niobium disilicide (No. 180), Pt solute, rich limits from the elemental reference phases or the onset of spontaneous vacancy formation, neglecting secondary compound phases | PBEsol on r²SCAN geometries (remark: the same calculation in r2SCAN missed its lab check; this route is in doubt) | equilibrium activation energy of diffusion by Nb vacancies, from its most stable site (Nb-rich): 10.14 eV | equilibrium activation energy of diffusion by Nb vacancies, from its most stable site (Si-rich): 6.48 eV